DFT results

When ordered Al₀.₅Ga₀.₅Te (Cm) (ε_biax = +1.5% in the (001) plane) is calculated with rVV10, the strain energy is 3.213 meV/atom and the direction-averaged in-plane stress σip (positive for tension) is 1.047 GPa.
We ran r²SCAN on MnFe4Co2Pd (P4/mmm) and found that its crystallographic density Dx is 8.409 g/cm³, its average nearest-neighbor distance ⟨dNN⟩ is 2.512 angstrom, its unit-cell edge length a is 5.834 angstrom and its c lattice constant is 5.831 angstrom.
We ran r²SCAN on intermetallic Al₆VCrMn₈ (I4/mmm) (remark: doubtful) and found that its magnetic moment per atom is 1.36 Bohr magnetons per atom.
We ran GGA-PBEsol on intermetallic Hf₃Zr₃PtCu (R3) and found that its E_form is -0.27 eV atom⁻¹.